r2SCAN gives the (001) Pd8 Pt1 surface [I4/mmm, no. 139] (5.8 Å film) a mean nearest-neighbor separation of 2.720 Å, a vertical distance between the film's topmost and bottommost nuclei of 3.910 Å and a shortest interatomic distance d_min of 2.702 Å.

HSE06+D3 predicts that an isolated sheet of Ga1 In1 Se1 Te1 [P63mc, no. 186] (2 layers) has a mean nearest-neighbor separation of 2.638 Å, a thickness between the outermost atoms of 13.76 Å and a mean interlayer distance of 8.626 Å.

PBEsol predicts that a (111) slab of Ir3 Rh1 (about 9 Å thick, with Co for the outermost Rh) has a mean nearest-neighbor separation of 2.615 Å, a thickness between the outermost atoms of 6.489 Å and a nearest-neighbour distance from a substitution site to the rest of the slab of 2.581 Å.

r2SCAN gives the (100) Hf1 Ni1 Ru1 Si2 surface [I-4m2, no. 119] (5.7 Å film) a mean nearest-neighbor separation of 2.381 Å, a vertical distance between the film's topmost and bottommost nuclei of 4.062 Å and a shortest interatomic distance d_min of 2.246 Å.

r2SCAN gives the (110) Ga1 Pt4 Sc5 surface [P4/mmm, no. 123] (7.0 Å film) a mean nearest-neighbor separation of 2.755 Å, a vertical distance between the film's topmost and bottommost nuclei of 5.021 Å and a shortest interatomic distance d_min of 2.639 Å.

r2SCAN gives the (11-20) Ge1 Ru1 Ta1 surface [P-6m2, no. 187] (10.6 Å film) a mean nearest-neighbor separation of 2.562 Å, a vertical distance between the film's topmost and bottommost nuclei of 9.034 Å and a shortest interatomic distance d_min of 2.403 Å.

r2SCAN gives the (10-10) surface of BaAg2Al [P63/mmc] (7.9 Å film) a mean nearest-neighbor separation of 2.857 Å, a vertical distance between the film's topmost and bottommost nuclei of 6.371 Å and a shortest interatomic distance d_min of 2.675 Å.

r2SCAN predicts that the (010) surface of Ti2Ru [Cmcm] (13.2 Å film) has a mean nearest-neighbor separation of 2.569 Å, a vertical distance between the film's topmost and bottommost nuclei of 11.18 Å and a shortest interatomic distance d_min of 2.438 Å.